Simulation summary

Crystal  Space group  Case  Functional  Remark  Result
Si  -  Pt substitutional next to a Sn substitutional, charge +1, spin 1/2, about Cs symmetry, nucleus: Sn with 3 Si at 2.55 to 2.56 Å and 1 Pt at 2.59 Å, part of the defect, 3.92 Å from the atom with the most spin  HSE06  -  atomic spin population (Voronoi partitioning) 0.009 electrons; PAW-sphere s spin population of the atom -0.002 electrons; N_p↑ − N_p↓ in the atom's PAW sphere -0.001 electrons; atomic d spin population ρ_d (PAW sphere) 0.007 electrons; f-electron spin density integrated over the atomic PAW sphere 0.001 electrons
monoclinic HfO2  -  substitutional S impurity at the O site next to an O vacancy defect, charge +1, spin 1/2, on the O site with 3 Hf at a mean 2.08 Å and the O site with 3 Hf at a mean 2.08 Å, about C1 symmetry, nucleus: Hf with 6 O at 2.03 to 2.28 Å and 1 S at 2.50 Å, 5.95 Å from the atom with the most spin  PBEsol on HSE06 geometries  -  atomic spin population (Voronoi partitioning) 0.025 electrons
4H-SiC  -  Si self-interstitial, 4H polytype, charge +1, spin 1/2, about C1 symmetry, nucleus: Si with 3 C at 1.84 to 1.86 Å and 6 Si at 2.31 to 2.36 Å, part of the defect, 2.36 Å from the atom with the most spin  r²SCAN on HSE06 geometries  this charge is never the stable one; probably depends on the cell's size; sensitive to the k-mesh  atomic spin population (Voronoi partitioning) 0.041 electrons
m-ZrO2  -  substitutional Cl impurity at the O site next to an O vacancy defect, charge 0, spin 1/2, on the O site with 3 Zr at a mean 2.09 Å and the O site with 3 Zr at a mean 2.09 Å, about C1 symmetry, nucleus: Zr with 7 O at 2.07 to 2.27 Å, 3.09 Å from the atom with the most spin  r²SCAN on HSE06 geometries  -  atomic spin population (Voronoi partitioning) 0.180 electrons
ordered Hf0.5Zr0.5O2  No. 7  substitutional La impurity at the Zr site next to a substitutional W impurity at the Hf site, polar orthorhombic phase, Hf and Zr in alternate (001) planes, charge 0, spin 1/2, about C1 symmetry, nucleus: Hf with 7 O at 2.04 to 2.25 Å, 3.84 Å from the atom with the most spin  r²SCAN on HSE06 geometries  -  atomic spin population (Voronoi partitioning) 0.004 electrons